Simulation summary

Crystal & System & Theory & Remark & Result \\
\hline
the aqueous equilibrium [Pb(H2O)6]²⁺ + C2H3N3 ⇌ [Pb(C2H3N3)(H2O)5]²⁺ + H2O & ligand, in any protonation state: 1,2,4-triazole & ωB97M-V/C-PCM//B3LYP-D4 with no outer waters & the same calculation in ωB97M-V/SMD missed its lab check & log₁₀ K$_{bind}$ (25 °C) 2.5 \\
[In(H$_2$O)$_6$]³⁺(aq) + C$_2$H$_3$O$_2$⁻(aq) ⇌ [In(C$_2$H$_3$O$_2$)(H$_2$O)$_5$]²⁺(aq) + H$_2$O & ligand, in any protonation state: acetate & r2SCAN-D4/SMD//B3LYP-D4 with 12 explicit outer waters & the same calculation in ωB97M-V/SMD missed its lab check; the method's mean absolute error on like measurements is 1.9 log units & log₁₀ K$_{bind}$ (25 °C) 5.1 \\
conversion of aqueous [Cd(H$_2$O)$_7$]²⁺ to [Cd(C$_6$H$_4$N$_3$)(H$_2$O)$_5$]⁺ with uptake of one C$_6$H$_4$N$_3$⁻ and loss of 2 H$_2$O & ligand, in any protonation state: benzotriazole & r2SCAN-D4/SMD//B3LYP-D4 with 12 explicit outer waters & the same calculation in ωB97M-V/SMD missed its lab check; the method's mean absolute error on like measurements is 1.9 log units & log₁₀ K$_{bind}$ (25 °C) 3.5 \\
the aqueous equilibrium [Co(H2O)6]²⁺ + C3H4N2 ⇌ [Co(C3H4N2)(H2O)5]²⁺ + H2O & ligand, in any protonation state: pyrazole & r2SCAN-D4/SMD//B3LYP-D4 with no outer waters & the same calculation in ωB97M-V/SMD missed its lab check; the method's mean absolute error on like measurements is 8.8 log units & log₁₀ K$_{bind}$ (25 °C) 2.8 \\
H2O/Cl⁻ ligand exchange in water ([RhCl5(H2O)]²⁻ → [RhCl6]³⁻) & - & ωB97M-V/SMD//B3LYP-D4 with no outer waters & this method missed its lab check; the method's mean absolute error on like measurements is 8.1 log units & log₁₀ K$_{bind}$ (25 °C) -1.9; Δ$_r$G° at 25 °C 10.7 kJ mol⁻¹ \\
the aqueous equilibrium [Ni(H2O)6]²⁺ + C5H10NO2S⁻ ⇌ [Ni(C5H10NO2S)(H2O)3]⁺ + 3 H2O & ligand, in any protonation state: L-methioninate & r2SCAN-D4/SMD//B3LYP-D4 with no outer waters & the same calculation in ωB97M-V/SMD missed its lab check; the method's mean absolute error on like measurements is 8.8 log units & log₁₀ K$_{bind}$ (25 °C) 19.5 \\
binding of NO$_3$⁻ to [In(NO$_3$)$_2$(H$_2$O)$_4$]⁺ in water to form [In(NO$_3$)$_3$(H$_2$O)$_3$] and H$_2$O & ligand, in any protonation state: nitrate & ωB97M-V/C-PCM//B3LYP-D4 with no outer waters & the same calculation in ωB97M-V/SMD missed its lab check & log₁₀ K$_{bind}$ (25 °C) 6.3 \\
[AuBr$_3$(H$_2$O)] + Br⁻ = [AuBr$_4$]⁻ + H$_2$O in water & - & ωB97M-V/SMD//B3LYP-D4 with no outer waters & this method missed its lab check; the method's mean absolute error on like measurements is 8.1 log units & log₁₀ K$_{bind}$ (25 °C) 15.5; Δ$_r$G° at 25 °C -88.5 kJ mol⁻¹ \\
[Fe(H$_2$O)$_6$]³⁺(aq) + C$_6$H$_5$O⁻(aq) ⇌ [Fe(C$_6$H$_5$O)(H$_2$O)$_5$]²⁺(aq) + H$_2$O & ligand, in any protonation state: phenolate & r2SCAN-D4/SMD//B3LYP-D4 with 12 explicit outer waters & the same calculation in ωB97M-V/SMD missed its lab check; the method's mean absolute error on like measurements is 1.9 log units; a ligand is largely a radical, so the oxidation state is only formal & log₁₀ K$_{bind}$ (25 °C) 6.6 \\
reaction [Pd(H$_2$O)$_4$]²⁺ + C$_2$H$_3$O$_2$⁻ ⇌ [Pd(C$_2$H$_3$O$_2$)(H$_2$O)$_3$]⁺ + H$_2$O in aqueous solution & ligand, in any protonation state: acetate & ωB97M-V/SMD//B3LYP-D4 with 12 explicit outer waters plus a DLPNO-CCSD(T) correction found without them & the same calculation in ωB97M-V/SMD missed its lab check; the method's mean absolute error on like measurements is 2.3 log units; a structure keeps a stray imaginary mode & log₁₀ K$_{bind}$ (25 °C) 7.2 \\
reaction of [Ga(H$_2$O)$_6$]³⁺ with C$_3$H$_3$NS in water to yield [Ga(C$_3$H$_3$NS)(H$_2$O)$_5$]³⁺ and H$_2$O & ligand, in any protonation state: thiazole & LC-ωPBE-D3(BJ)/SMD//B3LYP-D4 with no outer waters & the same calculation in ωB97M-V/SMD missed its lab check; the method's mean absolute error on like measurements is 8.8 log units & log₁₀ K$_{bind}$ (25 °C) 3.6 \\
reaction of [Cr(NH$_3$)$_3$(H$_2$O)$_3$]³⁺ with NH$_3$ in water to yield [Cr(NH$_3$)$_4$(H$_2$O)$_2$]³⁺ and H$_2$O & - & ωB97M-V/C-PCM//B3LYP-D4 with no outer waters & the same calculation in ωB97M-V/SMD missed its lab check & log₁₀ K$_{bind}$ (25 °C) 7.0 \\
SO$_4$²⁻ binding to [Co(H$_2$O)$_6$]³⁺ in water to give [Co(SO$_4$)(H$_2$O)$_5$]⁺ with release of H$_2$O & ligand, in any protonation state: sulfate & r2SCAN-D4/SMD//B3LYP-D4 with 12 explicit outer waters & the same calculation in ωB97M-V/SMD missed its lab check; the method's mean absolute error on like measurements is 1.9 log units & log₁₀ K$_{bind}$ (25 °C) 8.7 \\
[BF$_3$(H$_2$O)] + F⁻ = [BF$_4$]⁻ + H$_2$O in water & - & LC-ωPBE-D3(BJ)/SMD//B3LYP-D4 with no outer waters & the same calculation in ωB97M-V/SMD missed its lab check; the method's mean absolute error on like measurements is 8.8 log units & log₁₀ K$_{bind}$ (25 °C) 24.0 \\
reaction of [Zn(C$_2$H$_8$N$_2$)(H$_2$O)$_4$]²⁺ with C$_2$H$_8$N$_2$ in water to give [Zn(C$_2$H$_8$N$_2$)$_2$(H$_2$O)$_2$]²⁺ and 2 H$_2$O & ligand, in any protonation state: ethylenediamine & ωB97M-V/C-PCM//B3LYP-D4 with no outer waters & the same calculation in ωB97M-V/SMD missed its lab check & log₁₀ K$_{bind}$ (25 °C) 12.0 \\
the aqueous equilibrium [Cu(H2O)6]²⁺ + NO3⁻ ⇌ [Cu(NO3)(H2O)5]⁺ + H2O & ligand, in any protonation state: nitrate & r2SCAN-D4/SMD//B3LYP-D4 with 12 explicit outer waters & the same calculation in ωB97M-V/SMD missed its lab check; the method's mean absolute error on like measurements is 1.9 log units & log₁₀ K$_{bind}$ (25 °C) 1.8 \\
conversion of aqueous [Cd(H$_2$O)$_7$]²⁺ to [Cd(C$_2$H$_4$NO$_2$)(H$_2$O)$_4$]⁺ with uptake of one C$_2$H$_4$NO$_2$⁻ and loss of 3 H$_2$O & ligand, in any protonation state: glycinate & ωB97M-V/SMD//B3LYP-D4 with no outer waters & this method missed its lab check; the method's mean absolute error on like measurements is 8.1 log units & log₁₀ K$_{bind}$ (25 °C) 12.6; Δ$_r$G° at 25 °C -72.1 kJ mol⁻¹ \\
formation of dissolved [Co(SO$_3$)(H$_2$O)$_5$] from [Co(H$_2$O)$_6$]²⁺ and SO$_3$²⁻ in water with release of H$_2$O & ligand, in any protonation state: sulfite & ωB97M-V/SMD//B3LYP-D4 with no outer waters & this method missed its lab check; the method's mean absolute error on like measurements is 8.1 log units & log₁₀ K$_{bind}$ (25 °C) 15.1; Δ$_r$G° at 25 °C -86.1 kJ mol⁻¹ \\
solution-phase equilibrium C$_2$H$_6$O$_7$P$_2$²⁻ + [Ca(H$_2$O)$_9$]²⁺ ⇌ [Ca(C$_2$H$_6$O$_7$P$_2$)(H$_2$O)$_5$]⁰ + 4 H$_2$O (solvent: water) & ligand, in any protonation state: 1-hydroxyethane-1,1-diphosphonate & ωB97M-V/C-PCM//B3LYP-D4 with no outer waters & the same calculation in ωB97M-V/SMD missed its lab check & log₁₀ K$_{bind}$ (25 °C) 17.1 \\
reaction of [Mn(H$_2$O)$_6$]³⁺ with NH$_3$ in water to yield [Mn(NH$_3$)(H$_2$O)$_5$]³⁺ and H$_2$O & - & r2SCAN-D4/SMD//B3LYP-D4 with 12 explicit outer waters & the same calculation in ωB97M-V/SMD missed its lab check; the method's mean absolute error on like measurements is 1.9 log units & log₁₀ K$_{bind}$ (25 °C) 6.0 \\
formation of dissolved [Ru(SO$_4$)(H$_2$O)$_5$] from [Ru(H$_2$O)$_6$]²⁺ and SO$_4$²⁻ in water with release of H$_2$O & ligand, in any protonation state: sulfate & r2SCAN-D4/SMD//B3LYP-D4 with no outer waters & the same calculation in ωB97M-V/SMD missed its lab check; the method's mean absolute error on like measurements is 8.8 log units; a structure keeps a stray imaginary mode & log₁₀ K$_{bind}$ (25 °C) 13.5 \\
solution-phase equilibrium C$_2$O$_4$²⁻ + [Ru(H$_2$O)$_6$]²⁺ ⇌ [Ru(C$_2$O$_4$)(H$_2$O)$_4$]⁰ + 2 H$_2$O (solvent: water) & ligand, in any protonation state: oxalate & PBE0-D3(BJ)/SMD//B3LYP-D4 with 12 explicit outer waters & the same calculation in ωB97M-V/SMD missed its lab check; the method's mean absolute error on like measurements is 2.2 log units; a structure keeps a stray imaginary mode & log₁₀ K$_{bind}$ (25 °C) 7.8 \\
formation of [Co(NH$_3$)$_4$(H$_2$O)$_2$]²⁺ from [Co(NH$_3$)$_3$(H$_2$O)$_3$]²⁺ and NH$_3$ in aqueous solution with release of H$_2$O & - & LC-ωPBE-D3(BJ)/SMD//B3LYP-D4 with no outer waters & the same calculation in ωB97M-V/SMD missed its lab check; the method's mean absolute error on like measurements is 8.8 log units & log₁₀ K$_{bind}$ (25 °C) 5.0 \\
reaction of [Sn(H$_2$O)$_5$]²⁺ with C$_6$H$_5$N$_3$ in water to give [Sn(C$_6$H$_5$N$_3$)(H$_2$O)$_3$]²⁺ and 2 H$_2$O & ligand, in any protonation state: benzotriazole & LC-ωPBE-D3(BJ)/SMD//B3LYP-D4 with no outer waters & the same calculation in ωB97M-V/SMD missed its lab check; the method's mean absolute error on like measurements is 8.8 log units & log₁₀ K$_{bind}$ (25 °C) 1.4 \\